{"formula": "acac overlayer on the (110) face of molybdenum", "case": "1.12 nm² cell, acac: acetylacetonate", "xc": "rev-vdW-DF2", "remark": "a forced packing, past saturation", "WF at 4.5 per nm² [eV]": 3.83, "average Bader charge per adsorbate at a coverage of 4.5 nm⁻² [e]": -1.39}
{"formula": "Ru (0001), bare", "case": "reaction OctSH → C8H17S* + H* (by C-H scission; OctSH = 1-octanethiol), supercell area of 1.57 nm²", "xc": "rev-vdW-DF2//r²SCAN+rVV10", "remark": "r2SCAN+rVV10 missed its lab check on barriers", "transition-state energy relative to the separated reactants [eV]": -1.53}
{"formula": "potassium adatom on a single layer of GaS in vacuum, with no substrate", "xc": "HSE06 hybrid DFT", "remark": "such values missed their lab check", "(+/0) donor level above the valence band [eV]": 2.78, "donor ionization energy (+/0) [eV]": 0.46, "position of the +1/0 defect transition level relative to E_vac [eV]": -4.00, "acceptor ionization energy (0/-) [eV]": 2.96, "(0/-) acceptor level below the conduction band [eV]": 0.27, "position of the 0/-1 defect transition level relative to E_vac [eV]": -3.81}
{"formula": "Ga(NH3)4(H2O)2³⁺ (aq)", "case": "geometry: octahedral, multiplicity: 1", "xc": "B3LYP-D4/C-PCM with no outer waters", "oxygen–hydrogen bond length for the most positive hydrogen [Å]": 0.973, "zero point energy E_ZP [kJ mol⁻¹]": 543.9, "CN(Ga)": 6}
{"formula": "LiTaO3", "sg": "#161", "case": "LiNbO3-type crystal, [10-10] compressive loading, cell otherwise free to relax", "xc": "r2SCAN meta-GGA", "dilatation ΔV/V_0 at an applied compressive strain of 12% [%]": -7.1, "dilatation ΔV/V_0 at an applied compressive strain of 14% [%]": -8.4, "dilatation ΔV/V_0 at an applied compressive strain of 16% [%]": -9.7}
{"formula": "amorphous SiO2 surface bearing 4.1 OH groups per nm²", "case": "Mo(CO)6 adsorbed on a full inhibitor layer of 2,2,6,6-tetramethyl-3,5-heptanedione (enol) (bound by Hthd + OH* → C11H19O2* + H2O; 1.4 per nm²), less one molecule per cell,, supercell area of 1.45 nm²", "xc": "transition-state theory on rev-vdW-DF2//r²SCAN+rVV10", "remark": "not checked against measurements; one patch of a glass that a learned potential made; the slab has a lower form; with estimated vibrations", "Arrhenius E_a for molecular desorption at 250 °C [eV]": 0.58, "log10 of the molecular desorption rate constant in s⁻¹ at 150 °C": 9.4, "log10 of the molecular desorption rate constant in s⁻¹ at 250 °C": 10.8, "log10 of the molecular desorption rate constant in s⁻¹ at 350 °C": 11.7}
{"formula": "amorphous InGaZnO4 of low density (5.53 g/cm³)", "case": "In atom (neighbours O at 2.07, 2.11, 2.12, 2.18 and 2.24 Å; H at 2.43 Å; nearest metal Zn at 3.05 Å; 2.43 Å from the defect) at interstitial H (charge 0; as H on metal; nearest metals Zn at 1.8 Å, In at 2.4 Å, Zn at 2.5 Å, In at 2.9 Å and Ga at 3.2 Å)", "xc": "LAK on r²SCAN geometries", "remark": "a learned potential made the glass; the isotropic part lacks core polarization; this form is never the stable one in HSE06", "a_iso(¹¹⁵In) [MHz]": -106, "¹¹⁵In hyperfine interaction along the principal axis of weakest coupling [MHz]": -101, "principal hyperfine parameter A_ii of ¹¹⁵In (second largest in magnitude) [MHz]": -107, "¹¹⁵In hyperfine coupling tensor principal component (largest in magnitude) [MHz]": -109}
{"formula": "amorphous indium gallium zinc oxide with an atomic ratio of In:Ga:Zn = 1:2:1", "case": "O vacancy (charge +1; the missing O was bonded to 3 In; nearest metals In at 2.0 Å, In at 2.2 Å, In at 2.8 Å, Ga at 3.3 Å and Ga at 3.9 Å)", "xc": "HSE06 hybrid DFT", "remark": "not checked against measurements; a learned potential made the glass", "excess energy over the mean of the next higher and next lower charge states (positive means never the ground state) [eV]": 0.02}
{"formula": "La dopant on the Hf site at the 180° (010) domain wall in orthorhombic Pca2_1 Hf0.5Zr0.5O2", "case": "with the tetragonal pattern kept and the polar layers in register, cations ordered in planes that alternate along c, at -2% biaxial strain across the polar axis, charge -1, defect at (0, 0, 0) of the non-polar parent's cell, one defect per 53 Å² of wall", "xc": "r²SCAN+rVV10", "remark": "not checked against measurements; the periodic cell distorts the wall's potential step; a lower state, in which the wall leaves or distant rows reverse, isn't counted; uncorrected for its images' field, which can attract the wall", "energy of attraction between the defect and the domain wall (negative if they repel) [eV]": 0.419}
{"formula": "amorphous Si4O5N2", "case": "reaction Si-N + H2O → Si-OH + H-N of one molecule with one Si-N bond, mean over 3 typical bonds", "xc": "r²SCAN+rVV10", "remark": "barely checked against measurements; a learned potential made the glass; probably about 0.2 eV too low, to judge by coupled cluster on molecules; at some sites the attacked bond doesn't fully break; at some sites a higher saddle may lie on the way", "ΔE‡ (relative to the separated gas molecule and glass) [eV]": 1.34}
{"formula": "La2O3(0001) (hexagonal, hydroxylated, 10.0 OH/nm²)", "case": "reaction OH* + BuSH → SBu* + H2O (BuSH = butanethiol), 10 Pa gas pressure, 1.20 nm² cell", "xc": "transition-state theory on HSE06-D3(BJ)//r²SCAN+rVV10", "remark": "not checked against measurements; an upper limit; the slab has a lower form; the surface has many forms, and lower ones may exist", "E_A (Arrhenius) for volatile product desorption at 250 °C [eV]": 0.66, "common logarithm of k_des in s⁻¹ for the volatile product at 250 °C": 9.9}
{"formula": "VSi2", "sg": "#180", "case": "self-supporting film (orientation (10-10), thickness 0.74 nm), 11-layer slab, Si-terminated on both sides, outermost Si–Si interlayer spacing 0.64 Å before relaxation, transport along [0001] at 300 K", "xc": "r2SCAN meta-GGA", "remark": "not checked against measurements", "ballistic conductance per unit width for a Fermi level shift of -0.2 eV [G₀/nm]": 3.35, "ballistic conductance per unit width for a Fermi level shift of -0.1 eV [G₀/nm]": 3.28, "ballistic conductance per unit width for a Fermi level shift of +0.1 eV [G₀/nm]": 4.03, "ballistic conductance per unit width for a Fermi level shift of +0.2 eV [G₀/nm]": 3.63}
{"formula": "one Ru atom on free-standing monolayer 1H-WSe2 with a vacancy of one W and three of its Se neighbours (cut from the upper face)", "xc": "r²SCAN+rVV10", "remark": "not checked against measurements; assumes that the spin changes freely; leaving the opening costs more", "E_b(top→bottom) through the sheet, referenced to the landing site [eV]": 1.05, "out-of-plane diffusion barrier across the sheet from the bottom side, from the landing site [eV]": 1.05}
{"formula": "the gas-phase dissociation RhCp(OH2) → Rh(OH2) + Cp", "xc": "B2GP-PLYP-D3(BJ)//ωB97X-D3(BJ)", "remark": "not checked against measurements; a ground state's spin is unsure", "energy required to break the bond at T = 0 K [eV]": 3.49}
{"formula": "baddeleyite (ZrO2)", "case": "Sn_Zr center, charge +1, spin 1/2, about C1 symmetry, nucleus: Zr with 7 O at 2.05 to 2.27 Å, 2.27 Å from the atom with the most spin", "xc": "r²SCAN on HSE06 geometries", "quadrupole interaction constant eQV_zz/h for zirconium-91 [MHz]": -31.9, "spin density integrated over the atom's Voronoi cell [electrons]": -0.013}
{"formula": "Ta(NMe2)5 adsorbed on Ge(100)-(2×1), with one Cl on each dimer atom", "case": "associative (non-dissociative) adsorption at 0.78 nm⁻²", "xc": "RPBE-D3//r²SCAN+rVV10", "remark": "not checked against measurements; the gap nearly closes, so it's sensitive to the cell and method", "E_slab+ads − E_slab − E_ads,free [eV]": -0.71}
{"formula": "hydroxylated α-Al2O3(0001), with 5.1 terminal OH and 5.1 bridging OH per nm²", "case": "surface Al atom (bonded to 4 O; 1.7 Å below the surface's top heavy atom; one of 7 alike)", "xc": "r²SCAN ΔSCF on r²SCAN+rVV10 geometries", "remark": "its calibration, in a metal, may not carry over", "Al 2p3/2 CEBE (vs. vacuum, calibrated to one measured line) [eV]": 79.44}
{"formula": "a-InZnO (In:Zn = 2:1)", "case": "O atom (bonded to 4 In; 2.99 Å from the defect) at an O vacancy holding two H (charge 0; as two H on metals; the missing O was bonded to 2 In and 2 Zn; nearest metals In at 2.1 Å, Zn at 2.2 Å, Zn at 2.3 Å, In at 2.3 Å and Zn at 3.3 Å)", "xc": "LAK on r²SCAN geometries", "remark": "such values missed their lab check; a learned potential made the glass", "C_Q(¹⁷O) [MHz]": 2.19}
{"formula": "hydrogen–magnesium neutral-atom pair in isolation", "case": "positive sign corresponds to δ+ on Mg, lowest electronic state obtained", "xc": "scalar-relativistic r²SCAN", "dipole moment with the atoms 0.25 Å apart [D]": -0.37, "dipole moment with the atoms 0.3 Å apart [D]": -0.40, "dipole moment with the atoms 0.35 Å apart [D]": -0.41, "dipole moment with the atoms 0.4 Å apart [D]": -0.42, "dipole moment with the atoms 0.45 Å apart [D]": -0.43, "dipole moment with the atoms 0.5 Å apart [D]": -0.45}
{"formula": "NH2/NH-terminated β-Si3N4(0001) with 6.0 NH2 nm⁻² and 6.0 NH nm⁻²", "case": "Ga atom (bonded to 3 C, and to N of the surface) of intact adsorbed GaEt3, θ = 0.67 nm⁻²", "xc": "HSE06 ΔSCF on r²SCAN+rVV10 geometries", "remark": "its lab check passed, but had no case like this; its calibration, in a metal, may not carry over", "Ga 2p3/2 core ionization energy (relative to the vacuum level of the surface with no adsorbate, calibrated using one experimental peak) [eV]": 1119.81}
{"formula": "dissociative electron attachment to gas-phase SiHFI yielding SiFI⁻ + H", "xc": "B2GP-PLYP-D3(BJ)//ωB97X-D3(BJ)", "remark": "not checked against measurements", "thermochemical reaction threshold ΔE(0 K) [eV]": 0.80}
{"formula": "an adlayer of Cp on Ir(111)", "case": "1.61 nm² cell", "xc": "rev-vdW-DF2", "WF at 0.6 per nm² [eV]": 5.04, "average Bader charge per adsorbate at a coverage of 0.6 nm⁻² [e]": -0.05, "WF at 1.2 per nm² [eV]": 4.50, "average Bader charge per adsorbate at a coverage of 1.2 nm⁻² [e]": -0.12, "WF at 1.9 per nm² [eV]": 4.04, "average Bader charge per adsorbate at a coverage of 1.9 nm⁻² [e]": -0.16}
{"formula": "ionizing collision of an electron with a free SO2F2 molecule producing SO2F + F⁺ + 2e", "xc": "r²SCAN-D4//ωB97X-D3(BJ)", "remark": "not checked against measurements", "thermochemical reaction threshold ΔE(0 K) [eV]": 21.89}
{"formula": "chlorine on the aluminum sublattice at the (113)[1-10] symmetric tilt CSL boundary (Σ = 11) in the L1_2 phase of Al3Sc", "case": "substitutional at an Al site 2.6 Å from the GB plane, one solute per 1.11 nm²", "xc": "r2SCAN meta-GGA", "remark": "not checked against measurements", "segregation energy relative to a substitutional site in bulk Al3Sc (negative = favorable segregation) [eV]": -0.58}
{"formula": "alpha-Co", "case": "Mn_Co center", "xc": "DFT (PBEsol)", "m_loc (solute) [μ_B]": -2.4, "defect-induced change in total magnetic moment [μ_B]": -6.5}
{"formula": "gaseous GeMe3(tBu)", "case": "name: (tert-butyl)trimethylgermane", "xc": "ωB97M-V without VV10//ωB97X-D3(BJ)", "remark": "not checked against measurements", "mean static electronic polarizability ⟨α⟩ [Å^3]": 17.7}
{"formula": "fluorinated wurtzite ZnO(10-10), with 11.9 F per nm²", "case": "reaction Zn(CF3COO)* + F* + CF3COOH(g) → Zn(CF3COO)2* + HF(g) at a top Zn atom (originally bonded to 4 F and 1 O), 1.34 nm² cell", "xc": "RPBE//r²SCAN+rVV10", "remark": "not checked against measurements; the surface is metastable, as it has a lower form", "ΔE_rxn for the ligand-uptake step [eV]": -0.01}
{"formula": "monoclinic HfO2", "sg": "P21/c", "case": "F migration by the interstitial mechanism, path: the lowest for long-range travel within one plane, charge -1", "xc": "r2SCAN meta-GGA", "remark": "not checked against measurements", "lowest eigenvalue of the saddle-point elastic dipole tensor relative to the orientation-averaged ground state (positive for lattice expansion) [eV]": 5.2, "middle principal value of the elastic dipole difference between the transition state and the orientational average of the ground state, positive for expansion [eV]": 15.4, "largest eigenvalue of ΔP_ij = P_ij(saddle) − ⟨P_ij(ground state)⟩ averaged over orientations (positive for lattice expansion) [eV]": 20.5}
{"formula": "a-InGaO (In:Ga = 1:2)", "case": "In atom (bonded to 6 O at 2.08 to 2.36 Å), defect-free, melt-quenched sample 1", "xc": "LAK on r²SCAN geometries", "remark": "such values missed their lab check, which had only other elements; a learned potential made the glass; the sign means little, as η is near 1", "¹¹⁵In C_Q [MHz]": -219}
{"formula": "isolated slab of 4 cation layers cleaved from bulk rutile TiO2 (P42/mnm) along the (110) plane", "case": "under -2% biaxial strain, clean surfaces", "xc": "r²SCAN+rVV10", "remark": "not checked against measurements; the k-mesh can miss a band edge", "bulk-referenced electron affinity (average of the two surfaces) [eV]": 5.43}
{"formula": "interstitial O2 molecule in a-InGaZnO of composition In:Ga:Zn = 4:1:1", "case": "site beside a cavity, triplet O2 when q = 0, metal-bonded through only one O, O–In bond length 2.48 Å", "xc": "DD-PBE0", "remark": "a learned potential made the glass; not checked against measurements, and a related check on crystals missed; one site in one model; includes a lasting rearrangement of the glass", "(0/2-) transition level below the conduction band [eV]": 0.76, "(0/-) acceptor level below the conduction band [eV]": 0.94, "(-/2-) double acceptor level below the conduction band [eV]": 0.58}
{"formula": "interstitial H at the metastable form of the coincidence interface of Al3Sc(111) with N-terminated wurtzite AlN(000-1)", "case": "one impurity atom per 1.16 nm², near-coincidence match of 4:13 surface cells, in-plane rotation 13.9°, misfit accommodated by straining AlN 3.2% and 3.2%", "xc": "r2SCAN meta-GGA", "remark": "not checked against measurements; an idealized interface, with no sites tried inside the AlN; the clean interface may be only metastable; the conductor would break within itself first; the fracture surfaces are metastable", "bulk-to-free-surface segregation energy of an interstitial solute, bulk Al3Sc to Al3Sc fracture surface (negative ⇒ segregation favoured) [eV]": -1.78}